Simulation summary

| Formula | Case | Method | Remark | Result |
|---|---|---|---|---|
| amorphous In-Ga-Zn oxide (In:Ga:Zn = 10:1:1) | 60 In atoms, defect-free, quenched sample 5 | r2SCAN | such values missed their lab check, which had only other elements; a learned potential made the glass | site-averaged absolute value of C_Q for ¹¹⁵In (all In sites) 197 MHz; mean absolute value of C_Q (e²qQ/h) for ¹¹⁵In in the 31 InO5 polyhedra 211 MHz; mean absolute value of C_Q (e²qQ/h) for ¹¹⁵In in the 29 InO6 polyhedra 182 MHz |
| amorphous indium-zinc oxide (1:3 In:Zn) | 18 In atoms, defect-free, quenched sample 7 | r2SCAN | such values missed their lab check, which had only other elements; a learned potential made the glass | site-averaged absolute value of C_Q for ¹¹⁵In (all In sites) 183 MHz; mean absolute value of C_Q (e²qQ/h) for ¹¹⁵In in the 10 InO5 polyhedra 186 MHz; mean absolute value of C_Q (e²qQ/h) for ¹¹⁵In in the 7 InO6 polyhedra 179 MHz |